Y2OsBI (space group P-6m2) / DFT (PBE) / formation energy from the elements -0.6 eV per atom
ScAl2N3(010) surface (space group Cmc21) / r2SCAN meta-GGA / surface formation energy 2.0 J/m²
alpha-lead orthovanadate / r²SCAN+rVV10 / D_calc 7.36 g/cm3 / decomposition energy (negative if stable) -10 meV atom⁻¹ / energy of cohesion 5.34 eV per atom
PaB2P2N7 (space group Pmn21) / r2SCAN meta-GGA / D_calc 6.24 g/cm3 / energy of cohesion 5.89 eV per atom
fcc protactinium / r2SCAN meta-GGA / net magnetic moment μ 0.0 μB/atom
PdCu5 (space group P-6m2) / DFT (PBE) / formation energy from the elements 0.0 eV per atom
BaOsO5 (space group Cm) / HSE06 hybrid DFT / theoretical lowest direct bandgap 2.73 eV
CaGeCl4 (space group C2) / HSE06 hybrid DFT / theoretical bandgap energy 4.1 eV
LaRh6P4 (space group P-6) / r2SCAN meta-GGA / D_calc 9.08 g/cm3 / decomposition energy (negative if stable) 78 meV atom⁻¹ / energy of cohesion 5.50 eV per atom / Fermi-level density of states 0.43 per eV per atom
InSe: monolayer InSe with 2 O added and 1 Se removed, structure 00f31d / PBEsol / ΔE vs. initial structure -0.72 eV
LiLa2VO6 (space group R-3) / HSE06 hybrid DFT / theoretical bandgap energy 3.2 eV
chalcopyrite copper gallium diselenide / r²SCAN+rVV10 / formation energy from the elements -0.6 eV per atom; vs experiment: formation enthalpy = -0.8203 eV/atom